First-principles data

Within r²SCAN, orthorhombic SrCa2CdO4 (space group Cmmm) is found to have a net spin moment of 0.00 Bohr magnetons per atom.
monoclinic LuYO2(O2) (space group Cm) was studied in HSE06, where its net spin moment equals 0.00 Bohr magnetons per atom.
cubic TaO (space group Pm-3m) was studied in PBEsol, where its net spin moment equals 0.00 Bohr magnetons per atom.
Within r²SCAN, rhombohedral CrTi3V8O28 (space group R-3) is found to have a net spin moment of 0.00 Bohr magnetons per atom.
hexagonal BaAg2Zn3 (space group P6/mmm) was studied in r²SCAN, where its net spin moment equals 0.00 Bohr magnetons per atom.
BaZn(SeO3)2 (space group P21/c) was studied in r2SCAN+rVV10, where its net spin moment equals 0.00 Bohr magnetons per atom.
Within r²SCAN, cubic Zr6Ru7Ga17 (space group Fm-3m) is found to have a net spin moment of 0.00 Bohr magnetons per atom.
triclinic Gd2Mo4O15 (space group P-1) was studied in r2SCAN+U (remark: the magnetic order is undecided), where its net spin moment equals 0.00 Bohr magnetons per atom.
Hf3Se2 (space group I4/mmm) was studied in rev-vdW-DF2, where its net spin moment equals 0.00 Bohr magnetons per atom.
triclinic Tm7Ta8AuC16 (space group P-1) was studied in r²SCAN (remark: 4f moments left out), where its net spin moment equals 0.00 Bohr magnetons per atom.
hexagonal YPd3Zn2 (space group P63/mmc) was studied in r²SCAN, where its net spin moment equals 0.00 Bohr magnetons per atom.
Within r2SCAN+rVV10, rhombohedral Sr4CaO5 (space group R-3m) is found to have a net spin moment of 0.00 Bohr magnetons per atom.
Within r²SCAN, trigonal Cs24Pr8Sb15O45(BO3) (space group P3m1) (remark: 4f moments left out) is found to have a net spin moment of 0.00 Bohr magnetons per atom.
cubic Na3PSe4 (space group I-43m) was studied in r²SCAN, where its net spin moment equals 0.00 Bohr magnetons per atom.
Within r2SCAN+rVV10, orthorhombic Pt3In2Sb (space group Cmcm) is found to have a net spin moment of 0.00 Bohr magnetons per atom.
MgRuGe (space group Pnma) was studied in r2SCAN+rVV10, where its net spin moment equals 0.00 Bohr magnetons per atom.
Within r2SCANh, monoclinic Mg18Hg17SnS36 (space group C2) is found to have a net spin moment of 0.00 Bohr magnetons per atom.
Within r2SCAN+rVV10, cubic Y3InO (space group Pm-3m) is found to have a net spin moment of 0.00 Bohr magnetons per atom.
Within r2SCANh, monoclinic In5As3Se3 (space group Cm) is found to have a net spin moment of 0.00 Bohr magnetons per atom.
Within r2SCAN+rVV10, orthorhombic Sr3CdO4 (space group Cmmm) is found to have a net spin moment of 0.00 Bohr magnetons per atom.
Within r2SCAN+rVV10, Tl9NdTe6 (space group I4/m) (remark: 4f moments left out) is found to have a net spin moment of 0.00 Bohr magnetons per atom.
Within r2SCAN+rVV10, orthorhombic K2WO4 (space group Pnma) is found to have a net spin moment of 0.00 Bohr magnetons per atom.
hexagonal Ba3V2O3S4 (space group P63) was studied in r²SCAN (remark: the magnetic order is undecided), where its net spin moment equals 0.17 Bohr magnetons per atom.
Within r²SCAN, orthorhombic Zr3GaO (space group Cmcm) is found to have a net spin moment of 0.00 Bohr magnetons per atom.
cubic Sc2PdAl (space group Fm-3m) was studied in r²SCAN, where its net spin moment equals 0.00 Bohr magnetons per atom.
Within r²SCAN, tetragonal Ti4ZnAl11 (space group P4/mmm) is found to have a net spin moment of 0.00 Bohr magnetons per atom.
Sr7NiRu8F48 (space group P1) was studied in r²SCAN (remark: the magnetic order is undecided), where its net spin moment equals 0.22 Bohr magnetons per atom.
orthorhombic PbZn11Ti24O60 (space group Imm2) was studied in r²SCAN, where its net spin moment equals 0.00 Bohr magnetons per atom.
hexagonal Zn2Co3O8 (space group P63mc) was studied in r2SCAN+U, where its net spin moment equals 0.00 Bohr magnetons per atom.
cubic NaAg2 (space group Fd-3m) was studied in r²SCAN, where its net spin moment equals 0.00 Bohr magnetons per atom.
monoclinic GaV3O9 (space group C2/c) was studied in HSE06, where its net spin moment equals 0.00 Bohr magnetons per atom.
trigonal LuSnSbO6 (space group P312) was studied in r²SCAN, where its net spin moment equals 0.00 Bohr magnetons per atom.